Calculated properties

crystal  space group  case  method  remark  result
cubic ZrC (zirconium carbide)  Fm-3m  Ag interstitial defect (Ag<sub>i</sub>)  RPBE on r²SCAN geometries  not checked against measurements; it pushes an atom of C off its site  solution energy of Ag relative to bulk Ag 6.95 eV
one adsorbed hafnium atom at a step with a triangular microfacet (B type) on the (0001) surface of ruthenium  -  -  transition-state theory on r²SCAN+rVV10 with PBEsol's prefactor  this method missed its lab check on barriers; the program warned about an electronic state; the slab's magnetism may be an artefact  interlayer mass-transport rate per path, hopping mechanism, downward, at 25 °C 7.8e-07 s⁻¹; interlayer mass-transport rate per path, hopping mechanism, downward, at 100 °C 0.0038 s⁻¹; interlayer mass-transport rate per path, hopping mechanism, downward, at 250 °C 62 s⁻¹; interlayer mass-transport rate per path, hopping mechanism, downward, at 400 °C 13000 s⁻¹